DFT results

When Si(NCO)4 adsorbed on a full inhibitor layer of aniline (bound by aniline → C6H6N* + ½ H2; 2.6 per nm²), less one molecule per cell, on bare (110) face of molybdenum (lateral cell area 1.54 nm², under 10 Pa of gas) is calculated with transition-state theory on r2SCAN+rVV10 (remark: not checked against measurements; with estimated vibrations), the log10 of the equilibrium fractional coverage by the intact molecule, ignoring reactions (250 °C) is 0.0.

When (cyclopentadienyl)tris(dimethylamido)zirconium adsorbed on a full inhibitor layer of butanethiol (bound by BuSH → C4H9S* + ½ H2; 5.6 per nm²) on clean TiN(100) (lateral cell area 1.78 nm², under 10 Pa of gas) is calculated with transition-state theory on rev-vdW-DF2//r2SCAN+rVV10 (remark: not checked against measurements; the reference layer relaxed to a lower form; with estimated vibrations), the log10 of the equilibrium fractional coverage by the intact molecule, ignoring reactions (250 °C) is -11.3.

When tricarbonyl(trimethylenemethane)ruthenium adsorbed on a full inhibitor layer of aniline (bound by aniline → C6H6N* + H*; 1.7 per nm²) on pristine amorphous HfO2 (lateral cell area 1.19 nm², under 10 Pa of gas) is calculated with transition-state theory on optB88-vdW//r2SCAN+rVV10 (remark: not checked against measurements; one patch of a glass that a learned potential made; with estimated vibrations), the log10 of the equilibrium fractional coverage by the intact molecule, ignoring reactions (250 °C) is -5.6.

When tetrakis(dimethylamido)hafnium adsorbed on a full inhibitor layer of aniline (bound by aniline → C6H6N* + ½ H2; 4.0 per nm²), less one molecule per cell, on Ru(0001), with a quarter layer of O in hcp hollows (2×2) (1.76 nm² cell, gas at 10 Pa) is calculated with transition-state theory on optB88-vdW//r2SCAN+rVV10 (remark: not checked against measurements; with estimated vibrations), the log10 of the equilibrium fractional coverage by the intact molecule, ignoring reactions (250 °C) is -3.3.

When tricarbonyl(trimethylenemethane)ruthenium adsorbed on a full inhibitor layer of (3-aminopropyl)triethoxysilane (bound by APTES + H* → SiC7H18NO2* + C2H6O; 0.7 per nm²) on methylated amorphous SiO2 as a model for SiOCH, with 2.8 Si–CH3 nm⁻² and 1.4 OH nm⁻² (lateral cell area 1.45 nm², under 10 Pa of gas) is calculated with transition-state theory on r2SCAN+rVV10 (remark: not checked against measurements; one patch of a glass that a learned potential made; the slab may have a lower form; with estimated vibrations), the log10 of the equilibrium fractional coverage by the intact molecule, ignoring reactions (250 °C) is -8.1.

When tricarbonyl(trimethylenemethane)ruthenium adsorbed on a full inhibitor layer of (dimethylamino)trimethylsilane (bound by SiMe3(NMe2) + H* → SiC3H9* + C2H7N; 2.3 per nm²) on hydroxylated rutile SnO2(110), with 4.7 terminal OH and 4.7 bridging OH per nm² (lateral cell area 1.29 nm², under 10 Pa of gas) is calculated with transition-state theory on HSE06-D3(BJ)//r2SCAN+rVV10 (remark: not checked against measurements; sensitive to the slab's thickness; with estimated vibrations), the log10 of the equilibrium fractional coverage by the intact molecule, ignoring reactions (250 °C) is -10.1.

We ran transition-state theory on rev-vdW-DF2//r2SCAN+rVV10 on (2,4-dimethylpentadienyl)(ethylcyclopentadienyl)ruthenium adsorbed on amorphous MoO3 with 4.1 OH per nm² (a model of molybdenum's native oxide) (1.46 nm² cell, gas at 10 Pa) (remark: not checked against measurements; an electron probably moves on adsorption; its electronic state is in doubt; one patch of a glass that a learned potential made; the adsorbed molecule is an ion) and found that its log10 of the equilibrium fractional coverage by the intact molecule, ignoring reactions (250 °C) is -1.9.

We ran transition-state theory on optB88-vdW//r2SCAN+rVV10 on tricarbonyl(trimethylenemethane)ruthenium adsorbed on a full inhibitor layer of 1,3-diisopropylimidazol-2-ylidene (bound by IiPr → IiPr*; 1.3 per nm²), less one molecule per cell, on bare (111) face of copper (lateral cell area 1.48 nm², under 10 Pa of gas) (remark: not checked against measurements; with estimated vibrations) and found that its log10 of the equilibrium fractional coverage by the intact molecule, ignoring reactions (250 °C) is -8.5.

When HfCl4 adsorbed on a full inhibitor layer of trimethoxy(propyl)silane (bound by Si(nPr)(OMe)3 + H* → SiC5H13O2* + CH4O; 2.0 per nm²) on a-TiO2 slab with 4.1 surface OH per nm² (lateral cell area 1.46 nm², under 10 Pa of gas) is calculated with transition-state theory on r2SCAN+rVV10 (remark: not checked against measurements; it binds more strongly between the inhibitors; one patch of a glass that a learned potential made; with estimated vibrations), the log10 of the equilibrium fractional coverage by the intact molecule, ignoring reactions (250 °C) is -0.1.

We ran transition-state theory on r2SCAN+rVV10 on Mo(CO)6 adsorbed on θ-TaN(0001) terminated by a full layer of NH at the next N sites (lateral cell area 0.89 nm², under 10 Pa of gas) (remark: not checked against measurements) and found that its log10 of the equilibrium fractional coverage by the intact molecule, ignoring reactions (250 °C) is -8.9.

When aniline adsorbed on bare CoSi2(111), ending in a Si-Co-Si trilayer (1.10 nm² cell, gas at 10 Pa) is calculated with transition-state theory on rev-vdW-DF2//r2SCAN+rVV10 (remark: not checked against measurements), the log10 of the equilibrium fractional coverage by the intact molecule, ignoring reactions (250 °C) is -4.7.

We ran transition-state theory on ωB97M-V//r2SCAN+rVV10 on HfCl4 adsorbed on H-terminated Ge(100)-(2×1), one H per surface dimer atom (lateral cell area 1.28 nm², under 10 Pa of gas) (remark: not checked against measurements) and found that its log10 of the equilibrium fractional coverage by the intact molecule, ignoring reactions (250 °C) is -6.7.

When HfCl4 adsorbed on a full inhibitor layer of aniline (bound by aniline → C6H6N* + ½ H2; 2.4 per nm²) on bare (110) face of tantalum (lateral cell area 1.23 nm², under 10 Pa of gas) is calculated with transition-state theory on optB88-vdW//r2SCAN+rVV10 (remark: not checked against measurements; with estimated vibrations), the log10 of the equilibrium fractional coverage by the intact molecule, ignoring reactions (250 °C) is -5.6.

When H2 adsorbed on amorphous Al2O3 with 7.2 OH per nm², carrying the product of O-H* + Ru(acac)2(CO)2 → O-Ru(acac)(CO)2* + Hacac (lateral cell area 2.22 nm², under 10 Pa of gas) is calculated with transition-state theory on rev-vdW-DF2//r2SCAN+rVV10 (remark: not checked against measurements; one patch of a glass that a learned potential made; the slab has a lower form), the log10 of the equilibrium fractional coverage by the intact molecule, ignoring reactions (250 °C) is -5.1.

When bis(ethylcyclopentadienyl)ruthenium adsorbed on amorphous Si3N4 surface with 4.3 F atoms and 4.3 NH groups per nm² (lateral cell area 1.16 nm², under 10 Pa of gas) is calculated with transition-state theory on HSE06-D3(BJ)//r2SCAN+rVV10 (remark: not checked against measurements; crowded by its periodic images; one patch of a glass that a learned potential made; the slab has a lower form), the log10 of the equilibrium fractional coverage by the intact molecule, ignoring reactions (250 °C) is -4.6.

We ran transition-state theory on optB88-vdW//r2SCAN+rVV10 on bis(ethylcyclopentadienyl)ruthenium adsorbed on a full inhibitor layer of (dimethylamino)trimethylsilane (bound by SiMe3(NMe2) → SiC4H12N* + CH3*; 1.1 per nm²) on bare W-terminated (0001) surface of WC (lateral cell area 0.88 nm², under 10 Pa of gas) (remark: not checked against measurements; crowded by its periodic images; with estimated vibrations) and found that its log10 of the equilibrium fractional coverage by the intact molecule, ignoring reactions (250 °C) is -3.8.